DFT results

crystal  system  functional  smallest O-Os-O angle [degrees]  largest O-Os-O angle [degrees]
gaseous OsO3F2⁻  doublet, anion of: difluorotrioxoosmium  ωB97X-D3(BJ)  112  124